According to r2SCAN, Ca$_{6}$CuAu$_{3}$ [P2$_{1}$/m] has a D(E$_{F}$) of 0.67 per eV per atom.